copper in Fm-3m, atomic B adsorbate on the (111)-oriented surface, unreconstructed, with the B step (close-packed, with a triangular microfacet), on the vicinal (332) surface with terraces 11.7 Å wide, one B per 7.6 Å of step; GGA-PBEsol (remark: the same calculation in r2SCAN+rVV10 missed its lab check); E_terrace − E_step (total energies at the most stable site of each kind, positive if the step is preferred) 0.91 eV; change in step line energy upon B segregation from the terrace to the step edge -120 meV/Å; log10 of the step-to-terrace site occupancy ratio (most stable site of each, dilute Boltzmann estimate at 25 °C) 15.3; log10 of the step-to-terrace site occupancy ratio (most stable site of each, dilute Boltzmann estimate at 200 °C) 9.6; log10 of the step-to-terrace site occupancy ratio (most stable site of each, dilute Boltzmann estimate at 400 °C) 6.8
ruthenium metal in P6_3/mmc, atomic B adsorbate on the (0001)-oriented surface, unreconstructed, with the A step (close-packed, with a square microfacet), on the vicinal (01-19) surface with terraces 10.5 Å wide on average, between A and B steps in turn, one B per 8.1 Å of step; RPBE on rescaled PBEsol geometries (remark: the same calculation in r2SCAN+rVV10 missed its lab check); E_terrace − E_step (total energies at the most stable site of each kind, positive if the step is preferred) 0.71 eV; change in step line energy upon B segregation from the terrace to the step edge -87 meV/Å; log10 of the step-to-terrace site occupancy ratio (most stable site of each, dilute Boltzmann estimate at 25 °C) 12.1; log10 of the step-to-terrace site occupancy ratio (most stable site of each, dilute Boltzmann estimate at 200 °C) 7.6; log10 of the step-to-terrace site occupancy ratio (most stable site of each, dilute Boltzmann estimate at 400 °C) 5.3
titanium mononitride in Fm-3m, atomic F adsorbate on the (100)-oriented surface, unreconstructed, with the step along [010], on the vicinal (501) surface with terraces 10.5 Å wide, one F per 8.4 Å of step; RPBE on rescaled PBEsol geometries (remark: the same calculation in r2SCAN+rVV10 missed its lab check); E_terrace − E_step (total energies at the most stable site of each kind, positive if the step is preferred) 0.73 eV; change in step line energy upon F segregation from the terrace to the step edge -86 meV/Å; log10 of the step-to-terrace site occupancy ratio (most stable site of each, dilute Boltzmann estimate at 25 °C) 12.4; log10 of the step-to-terrace site occupancy ratio (most stable site of each, dilute Boltzmann estimate at 200 °C) 7.8; log10 of the step-to-terrace site occupancy ratio (most stable site of each, dilute Boltzmann estimate at 400 °C) 5.5